Simulation summary

crystal, space group, case, theory, remark, surface energy γ [J/m^2]
TiAlNb2C4, C2/m, "(010) surface, 7.7 Å film", HSE06, doubtful: it includes the strain energy of another functional's geometry, 3.5
(1 1 0)-oriented tetragonal RbKCdO2 surface, #107, 8.5-Å-thick slab, WC, doubtful: it includes the strain energy of another functional's geometry, 0.3
(10-10)-oriented trigonal CaSn2Te3 surface, #164, 15.4-Å-thick slab, PBEsol, -, 0.5
(1 0 0)-oriented tetragonal RuRhNi2 surface, #119, 7.2-Å-thick slab, r2SCAN, -, 2.9
(0 0 1)-oriented orthorhombic Au8AgIn2 surface, #71, 5.9-Å-thick slab, r2SCAN, -, 0.9
YRe4Si2, P42/mnm, "(001) surface, 6.2 Å film", HSE12s, doubtful: it includes the strain energy of another functional's geometry, 3.2
RbAu2PSe4, I222, "(001) surface, 13.1 Å film", PBEsol, -, 0.1
(1 1 0)-oriented cubic CaScZnGa surface, #216, 7.3-Å-thick slab, PET-OMat-S (machine-learned potential), -, 0.8